DFT results

According to DD-PBE0 on HSE06 geometries, interstitial O next to interstitial O in bixbyite In2O3 [Ia-3] (charge +1, spin 1/2, about C1 symmetry, nucleus: In with 5 O at 2.06 to 2.20 Å, 3.02 Å from the atom with the most spin) has a quadrupole coupling eQVzz/h of ¹¹⁵In of 202 MHz and a net spin on the atom (in its Voronoi cell) of 0.002 electrons.
At the r2SCAN on HSE06 geometries level, a native gallium interstitial (Ga_i) in InGaZnO4 [P2/m] (Ga and Zn ordered in rows, charge +2, spin 1/2, about Cs symmetry, nucleus: In with 4 O at 2.07 to 2.12 Å, 2 Ga at 2.47 to 2.92 Å and 2 Zn at 2.89 Å, part of the defect and with the most spin) (remark: this charge is never the stable one) shows a quadrupole coupling eQVzz/h of ¹¹⁵In of -137 MHz and a net spin on the atom (in its Voronoi cell) of 0.183 electrons.